compound & system & functional & remark & result \\
\hline
wurtzite Al0.67Sc0.33N with Y on 16.7% of the cation sites & stress-free, one quasi-random Al24Sc16Y8N48 cell, lowest unconstrained path found for polarization reversal in 48 formula units & PBEsol & not checked against measurements & ferroelectric switching barrier 38.9 meV per formula unit \\
GaN (wurtzite), In content 50% of cation sites & cell relaxed to zero stress, single Ga$_{24}$In$_{24}$N$_{48}$ SQS, all units switched together via the layered hexagonal phase & LDA & not checked against measurements & ferroelectric switching barrier 379.1 meV per formula unit; total energy change on polarization reversal with the dopant configuration frozen 0.6 meV per formula unit; spontaneous polarisation along c, taken as half the switched charge 121.5 μC/cm² \\
polar orthorhombic (Pca21) ZrO2 with Ca on 3.12% of the cation sites and compensating vacancies on 1.56% of the O sites & (001) film at -3% biaxial strain, one quasi-random Zr31CaO63 cell, uniform polarization reversal with the polar and spacer layers swapping roles & HSE06 on r²SCAN+rVV10 geometries & not checked against measurements & ferroelectric switching barrier 45.0 meV per formula unit \\
Pca2_1 Hf$_{0.5}$Zr$_{0.5}$O$_2$:(Y,Gd) with 3.12% Y and 3.12% Gd on the cation sublattice and 1.56% charge-compensating V_O on the O sublattice & σ = 0, one Hf$_{15}$Zr$_{15}$YGdO$_{63}$ SQS supercell, coherent polarization reversal with polar/spacer layer exchange & LDA & not checked against measurements & ferroelectric switching barrier 42.4 meV per formula unit; total energy change on polarization reversal with the dopant configuration frozen 18.2 meV per formula unit; spontaneous polarisation along c, taken as half the switched charge 51.0 μC/cm² \\
wurtzite AlN in which Hf replaces 4.17% of the cations and C replaces 4.17% of the anions & zero stress, single Al$_{46}$Hf$_2$C$_2$N$_{46}$ SQS, lowest-energy unconstrained switching path found, 48 f.u. reversed & PBEsol & not checked against measurements & ferroelectric switching barrier 80.0 meV per formula unit \\
wurtzite Al0.75Sc0.25N with La on 16.7% of the cation sites & (0001) film at +3% biaxial strain, one quasi-random Al28Sc12La8N48 cell, lowest unconstrained path found for polarization reversal in 48 formula units & r2SCAN & not checked against measurements & ferroelectric switching barrier 19.9 meV per formula unit \\
Pca2₁ HfO$_2$ & -1% biaxially strained (111) film, homogeneous polarization reversal by polar/spacer layer interchange & HSE06 on r²SCAN+rVV10 geometries & not checked against measurements; may be too low, as this method's own top may lie elsewhere; another path to the same state is lower & ferroelectric switching barrier 59.8 meV per formula unit \\
Pca2₁ Hf$_{0.5}$Zr$_{0.5}$O$_2$ & (111) film with ε$_{xx}$ = ε$_{yy}$ = -2% in the film plane, one Hf$_{16}$Zr$_{16}$O$_{64}$ SQS supercell, homogeneous reversal via space group Pbcm, O atoms traversing the cation planes & PBEsol & not checked against measurements & ferroelectric switching barrier 131.6 meV per formula unit; spontaneous polarisation along c, taken as half the switched charge 65.1 μC/cm² \\
wurtzite Al$_{0.67}$Sc$_{0.33}$N in which Be replaces 8.33% of the cations and O replaces 8.33% of the anions & cell relaxed to zero stress, single Al$_{28}$Sc$_{16}$Be$_4$N$_{44}$O$_4$ SQS, all units switched together via the layered hexagonal phase & LDA & not checked against measurements & ferroelectric switching barrier 50.5 meV per formula unit; total energy change on polarization reversal with the dopant configuration frozen 1.8 meV per formula unit; spontaneous polarisation along c, taken as half the switched charge 100.4 μC/cm² \\
AlN (wurtzite), Y content 16.7% of cation sites & uniform switching path through layered-hexagonal, (0001) film, ε$_{biax}$ = +3%, one quasirandom Al$_{40}$Y$_8$N$_{48}$ cell & PBEsol & not checked against measurements & ferroelectric switching barrier 181.8 meV per formula unit; total energy change on polarization reversal with the dopant configuration frozen 1.9 meV per formula unit \\
GaN (wurtzite), Lu content 8.33% of cation sites & uniform switching path through layered-hexagonal, (0001) film, ε$_{biax}$ = +1%, one quasirandom Ga$_{44}$Lu$_4$N$_{48}$ cell & r2SCAN & not checked against measurements & ferroelectric switching barrier 462.6 meV per formula unit; total energy change on polarization reversal with the dopant configuration frozen 0.1 meV per formula unit; spontaneous polarisation along c, taken as half the switched charge 124.2 μC/cm² \\
Mg and Hf co-doped wurtzite AlN (4.17% and 4.17% of cation sites, respectively) & zero stress, single Al$_{44}$Mg$_2$Hf$_2$N$_{48}$ SQS, lowest-energy unconstrained switching path found, 48 f.u. reversed & r²SCAN+rVV10 & not checked against measurements & ferroelectric switching barrier 87.1 meV per formula unit \\
polar orthorhombic (Pca21) ZrO$_2$ with Sr on 3.12% of the cation sites and compensating vacancies on 1.56% of the O sites & (111) film, equibiaxial strain 0%, one SQS realization (Zr$_{31}$SrO$_{63}$), lowest unconstrained path found for polarization switching in 32 f.u. & r2SCAN & not checked against measurements & ferroelectric switching barrier 30.6 meV per formula unit \\
Y/Nb co-substituted Pca2₁ HfO$_2$ (Y on 3.12% of cation sites, Nb on 3.12% of cation sites) & zero external stress, single Hf$_{30}$YNbO$_{64}$ SQS cell, concerted ferroelectric switching via tetragonal geometry & r2SCAN & not checked against measurements & ferroelectric switching barrier 73.4 meV per formula unit; total energy change on polarization reversal with the dopant configuration frozen -1.6 meV per formula unit; spontaneous polarisation along c, taken as half the switched charge 51.7 μC/cm² \\
polar orthorhombic Hf$_{0.5}$Zr$_{0.5}$O$_2$ with Ge substituting for 3.12% of the cations & zero stress, single Zr$_{16}$Hf$_{15}$GeO$_{64}$ SQS, lowest-energy unconstrained switching path found, 32 f.u. reversed & HSE06 on r²SCAN+rVV10 geometries & not checked against measurements & ferroelectric switching barrier 29.3 meV per formula unit \\
polar orthorhombic ZrO$_2$ with Ge substituting for 3.12% of the cations & zero stress, single Zr$_{31}$GeO$_{64}$ SQS, lowest-energy unconstrained switching path found, 32 f.u. reversed & PBEsol & not checked against measurements & ferroelectric switching barrier 19.9 meV per formula unit \\
polar orthorhombic (Pca21) ZrO2 with Ce on 12.5% of the cation sites, with the dopants filling adjacent cation planes in turn, normal to the polar phase's b axis & stress-free, Zr28Ce4O64 cell, uniform polarization reversal with the polar and spacer layers swapping roles & LDA & not checked against measurements & ferroelectric switching barrier 14.0 meV per formula unit; total energy change on polarization reversal with the dopant configuration frozen 0.0 meV per formula unit; spontaneous polarisation along c, taken as half the switched charge 47.1 μC/cm² \\
wurtzite AlN with Cr on 16.7% of the cation sites & stress-free, one quasi-random Al40Cr8N48 cell, uniform polarization reversal through the layered hexagonal structure & PBEsol & not checked against measurements; an electronic state is unsure & ferroelectric switching barrier 98.7 meV per formula unit; total energy change on polarization reversal with the dopant configuration frozen 4.4 meV per formula unit \\
polar orthorhombic (space group No. 29) Hf$_{0.5}$Zr$_{0.5}$O$_2$ with Ge on 3.12% of cation sites and uncompensated V_O on 1.56% of the O sublattice & cell relaxed to zero stress, single Zr$_{16}$Hf$_{15}$GeO$_{63}$ SQS, all units switched together through Pbcm, oxygen penetrating the cation planes & HSE06 on r²SCAN+rVV10 geometries & not checked against measurements & ferroelectric switching barrier 173.7 meV per formula unit \\
GaN (wurtzite), Sb content 25% of cation sites & cell relaxed to zero stress, single Ga$_{36}$Sb$_{12}$N$_{48}$ SQS, all units switched together via the layered hexagonal phase & r2SCAN & not checked against measurements; an electronic state is unsure & ferroelectric switching barrier 424.8 meV per formula unit; total energy change on polarization reversal with the dopant configuration frozen 40.1 meV per formula unit \\
AlN (wurtzite), Gd content 33.3% of cation sites & uniform switching path through layered-hexagonal, (0001) film, ε$_{biax}$ = +3%, one quasirandom Al$_{32}$Gd$_{16}$N$_{48}$ cell & r²SCAN+rVV10 & not checked against measurements & ferroelectric switching barrier 235.9 meV per formula unit; total energy change on polarization reversal with the dopant configuration frozen 1.2 meV per formula unit \\
wurtzite Zn$_{0.67}$Mg$_{0.33}$O with 6.25% uncompensated vacancies on the oxygen sublattice & zero stress, single Zn$_{32}$Mg$_{16}$O$_{45}$ SQS, lowest-energy unconstrained switching path found, 48 f.u. reversed & LDA & not checked against measurements & ferroelectric switching barrier 57.8 meV per formula unit \\
Al$_{0.75}$Sc$_{0.25}$N (wurtzite), La content 8.33% of cation sites & uniform switching path through layered-hexagonal, (0001) film, ε$_{biax}$ = +1%, one quasirandom Al$_{32}$Sc$_{12}$La$_4$N$_{48}$ cell & r2SCAN & not checked against measurements & ferroelectric switching barrier 288.0 meV per formula unit; total energy change on polarization reversal with the dopant configuration frozen 23.0 meV per formula unit; spontaneous polarisation along c, taken as half the switched charge 105.3 μC/cm² \\
polar orthorhombic (Pca21) Hf$_{0.5}$Zr$_{0.5}$O$_2$ with La on 6.25% of the cation sites and compensating vacancies on 1.56% of the O sites & (111) film, equibiaxial strain +1%, one SQS realization (Hf$_{15}$Zr$_{15}$La$_2$O$_{63}$), lowest unconstrained path found for polarization switching in 32 f.u. & HSE06 on r²SCAN+rVV10 geometries & not checked against measurements; may be too low & ferroelectric switching barrier 28.4 meV per formula unit \\
AlN (wurtzite), La content 16.7% of cation sites & (0001) film, equibiaxial strain 0%, one SQS realization (Al$_{40}$La$_8$N$_{48}$), lowest unconstrained path found for polarization switching in 48 f.u. & r2SCAN & not checked against measurements & ferroelectric switching barrier 40.5 meV per formula unit \\
polar orthorhombic (Pca21) Hf$_{0.5}$Zr$_{0.5}$O$_2$ with Ni on 9.38% of the cation sites and compensating vacancies on 4.69% of the O sites & cell relaxed to zero stress, single Zr$_{15}$Hf$_{14}$Ni$_3$O$_{61}$ SQS, all units switched together through Pbcm, oxygen penetrating the cation planes & PBEsol & not checked against measurements & ferroelectric switching barrier 140.6 meV per formula unit; total energy change on polarization reversal with the dopant configuration frozen 37.8 meV per formula unit; spontaneous polarisation along c, taken as half the switched charge 71.0 μC/cm² \\
polar orthorhombic (Pca21) Hf$_{0.5}$Zr$_{0.5}$O$_2$ with Y on 6.25% of the cation sites and compensating vacancies on 1.56% of the O sites & +1% biaxially strained (111) film, disorder represented by a single Hf$_{15}$Zr$_{15}$Y$_2$O$_{63}$ SQS, concerted polarization flip, polar and spacer layers exchanging roles & PBEsol & not checked against measurements & ferroelectric switching barrier 38.2 meV per formula unit; total energy change on polarization reversal with the dopant configuration frozen 13.5 meV per formula unit; spontaneous polarisation along c, taken as half the switched charge 46.5 μC/cm² \\
polar orthorhombic Hf$_{0.5}$Zr$_{0.5}$O$_2$ with Ce substituting for 6.25% of the cations & (001) film, equibiaxial strain +2%, one SQS realization (Hf$_{15}$Zr$_{15}$Ce$_2$O$_{64}$), lowest unconstrained path found for polarization switching in 32 f.u. & r²SCAN+rVV10 & not checked against measurements; the path passes a structure below both polar states; its saddle is one of uniform reversal & ferroelectric switching barrier 16.6 meV per formula unit \\
Ca and Si co-doped wurtzite AlN (8.33% and 8.33% of cation sites, respectively) & (0001) film, equibiaxial strain +2%, one SQS realization (Al$_{40}$Ca$_4$Si$_4$N$_{48}$), lowest unconstrained path found for polarization switching in 48 f.u. & r²SCAN+rVV10 & not checked against measurements & ferroelectric switching barrier 73.3 meV per formula unit \\
wurtzite GaN with Gd on 4.17% of the cation sites & stress-free, one quasi-random Ga46Gd2N48 cell, lowest unconstrained path found for polarization reversal in 48 formula units & r²SCAN+rVV10 & not checked against measurements & ferroelectric switching barrier 111.6 meV per formula unit \\
AlN (wurtzite), Dy content 4.17% of cation sites & zero stress, single Al$_{46}$Dy$_2$N$_{48}$ SQS, lowest-energy unconstrained switching path found, 48 f.u. reversed & r²SCAN+rVV10 & not checked against measurements & ferroelectric switching barrier 83.8 meV per formula unit \\
polar orthorhombic (Pca21) ZrO2 with La on 3.12% of the cation sites, Al on 3.12% of the cation sites and compensating vacancies on 1.56% of the O sites & stress-free, one quasi-random Zr30LaAlO63 cell, uniform polarization reversal through the tetragonal structure & PBEsol & not checked against measurements & ferroelectric switching barrier 24.0 meV per formula unit; total energy change on polarization reversal with the dopant configuration frozen 15.3 meV per formula unit; spontaneous polarisation along c, taken as half the switched charge 47.9 μC/cm² \\